compound; symmetry; method; shear modulus [GPa]; Young's modulus [GPa]
calcite-type scandium borate; R-3c; r2SCAN+rVV10; 87; 225
HfTaW3Re; R3m; PBEsol; 91; 246
AgHg2GaS4; Pmn21; r²SCAN; 17; 47
orthorhombic Nb2Ni4O9; Pnna; r2SCAN+U; 78; 206
monoclinic BiO6Rh3; C2/m; r²SCAN; 54; 142
Cu3Ge; I4/mmm; PBEsol; 49; 132
hexagonal BeGeTeZr2; P-6m2; r2SCAN+rVV10; 85; 205
cubic AsMgSb3Sn3; Pm-3m; r²SCAN; 23; 61
rhombohedral GaI2MgTe; R3m; r2SCAN+rVV10; 13; 32
β′-molybdenum(VI) oxide; P2_1/c; r²SCAN; 42; 89
Y2Ti3O9; P212121; r²SCAN; 88; 225
Y4Ta19Bi4Sb6O4; P1; r2SCAN+rVV10; 61; 158
cubic LaO4Pd3; Pm-3n; r²SCAN; 44; 121
rhombohedral As2Cl2Zn; R-3m; r2SCAN+D4; 14; 36
triclinic P3Se10Tb12; P-1; r²SCAN; 48; 120
trigonal HfO6Pt2; P-31m; r²SCAN; 100; 261
Mg3Ta3Pd4; P4/mmm; PBEsol; 49; 132
Pd3S; Cmcm; PBEsol; 47; 127
triclinic HfMg4N4; P-1; r²SCAN; 62; 157
sulvanite-type Cu3TaSe4; P-43m; r2SCAN+rVV10; 26; 64
monoclinic BeNO2P; Cc; r²SCAN; 94; 217
orthorhombic F4FeNi; Cmmm; r2SCAN+U; 36; 99
orthorhombic KNaPtTe; Pmmn; r²SCAN; 10; 25
Ti2Nb3Cu2; I4/mmm; r²SCAN; 41; 112
orthorhombic NbO6Ta2Y; Cmcm; r²SCAN; 115; 284
hexagonal ordered Sc0.5In0.5N; P-6m2; r²SCAN; 65; 171
orthorhombic AuHf2Pt2TiZn3; Cmcm; PBEsol; 42; 117
LiBeP; Pnma; r2SCAN+rVV10; 59; 141
tetragonal Ag3AuGe2Mg2Te8; P-4; r2SCAN+rVV10; 14; 38
hexagonal GeRuTi; P-62m; r²SCAN; 83; 219
NiIr7Si8; Pm; r²SCAN; 98; 256
Lu7BiMo4O24; P1; r2SCAN+U; 72; 188